- monoclinic In2AlPAs2(010) (Cm, No. 8), d_slab = 4.2 Å: DFT-PBE ⟨dNN⟩ 2.440 angstrom, film thickness (nucleus to nucleus) 2.817 angstrom, minimum distance between any two atoms 2.342 angstrom
- SrCdZnAs2 (P3m1), (11-20) surface, 8.6 Å film: DFT-PBEsol ⟨dNN⟩ 2.644 angstrom, film thickness (nucleus to nucleus) 6.946 angstrom, minimum distance between any two atoms 2.494 angstrom
- rutile SnO2 (P42/mnm), (100) surface, 7.2 Å film: DFT-PBE ⟨dNN⟩ 2.047 angstrom, film thickness (nucleus to nucleus) 6.968 angstrom, minimum distance between any two atoms 2.026 angstrom
- monoclinic As2Se3 (C2/m, No. 12), nanosheet, 1L nanosheet: PBE+D3(BJ) ⟨dNN⟩ 2.522 angstrom, out-of-plane distance between the outermost atoms 5.788 angstrom, lattice parameter a 3.736 angstrom, unit-cell parameter b 9.349 angstrom